DFT-r2SCAN predicts that BaAg2Au (space group R3m, rhombohedral) has a NN Ag–Ag separation of 2.79 Å, a distance between the nearest silver and gold atoms of 2.82 Å and a distance between the nearest barium and silver atoms of 3.29 Å.
DFT-r2SCAN predicts that Pd9ZnSb2 (space group P4/mmm, tetragonal) has a NN Pd–Pd separation of 2.75 Å, a distance between the nearest palladium and zinc atoms of 2.75 Å and a distance between the nearest palladium and antimony atoms of 2.76 Å.
DFT-r2SCAN predicts that Ag2CuSiS4 (space group I-4) has a distance between the nearest silicon and sulfur atoms of 2.14 Å, a distance between the nearest copper and sulfur atoms of 2.28 Å and a distance between the nearest silver and sulfur atoms of 2.52 Å.
DFT-r2SCAN predicts that Pr2RhNpO8 (space group P-1) has a distance between the nearest neptunium and oxygen atoms of 1.95 Å, a distance between the nearest rhodium and oxygen atoms of 1.97 Å and a distance between the nearest praseodymium and oxygen atoms of 2.37 Å.
DFT-r2SCAN gives Mg14FeGa (space group Amm2) a distance between the nearest magnesium and iron atoms of 2.89 Å, a distance between the nearest magnesium and gallium atoms of 2.92 Å and a NN Mg–Mg separation of 3.03 Å.
DFT-r2SCAN predicts that SrPtIn2 (space group Cmcm, orthorhombic) has a distance between the nearest platinum and indium atoms of 2.79 Å and a distance between the nearest strontium and platinum atoms of 3.09 Å.
r2SCAN+rVV10 predicts that Cr4TiTe8 (space group P-3m1) has a distance between the nearest chromium and tellurium atoms of 2.73 Å and a distance between the nearest titanium and tellurium atoms of 2.77 Å.
DFT-r2SCAN gives KTl2F8 (space group C2/m) a NN F–F separation of 1.94 Å, a distance between the nearest thallium and fluorine atoms of 2.15 Å and a distance between the nearest potassium and fluorine atoms of 2.76 Å.